Calculated properties

subsurface hydrogen occupying an interstitial position in Al-terminated RuAl(100), H adlayer at 9.8 at./nm² (7 at./cell), most weakly held atom buried at its energetically preferred site no more than 2.15 Å down, rest of the layer still on the surface; rev-vdW-DF2 (remark: this method missed its lab check on pure metals); energy difference ΔE with respect to H at the surface adsorption site: 0.80 eV
HN(CH3)2 adspecies on the Si termination of C54 TiSi2(111); detailed balance with unit sticking on optB88-vdW//rev-vdW-DF2 (remark: the same calculation in rev-vdW-DF2 missed its lab check on binding energies); log10 of the desorption rate constant in s⁻¹ at 200 °C: 7.0; log10 of the desorption rate constant in s⁻¹ at 300 °C: 8.6; log10 of the desorption rate constant in s⁻¹ at 400 °C: 9.7
reaction Rh(acac)(cod)* → Rh(CH3C(O)CHC(CH2)O)(cod)* + H* on Rh(211), acac: acetylacetonate, cod: 1,5-cyclooctadiene; harmonic transition-state theory on RPBE//rev-vdW-DF2; decadic logarithm of the forward rate coefficient in s⁻¹ at 200 °C: 8.5; decadic logarithm of the forward rate coefficient in s⁻¹ at 300 °C: 9.2; decadic logarithm of the forward rate coefficient in s⁻¹ at 400 °C: 9.7; log10 of the site-normalized backward rate constant in s⁻¹ at unit coverages, 300 °C: 2.8; log10 γ at 300 °C, γ = reaction probability per gas-surface collision: -11.1
C-substituted ZrO2 (monoclinic, P21/c) with a C cation fraction of 3.12%, stress-free, Zr31CO64 SQS supercell, one configuration; LDA; direction-averaged clamped-strain static permittivity: 18.6; minimum principal static dielectric constant (clamped, constant strain): 15.9; intermediate principal static dielectric constant at constant strain: 19.5; largest principal static ε_r at constant strain: 20.5